Calculated properties

r2SCAN meta-GGA gives an In atom (bonded to 4 O at 2.00 to 2.08 Å) in InGaZnO4 in a low-density amorphous state at 4.75 g/cm³ (defect-free, quenched sample 3) (remark: such values missed their lab check, which had only other elements; a learned potential made the glass; the sign means little, as η is near 1) a ¹¹⁵In quadrupolar coupling constant C_Q of -233 MHz and a quadrupolar asymmetry parameter ηQ of 0.98.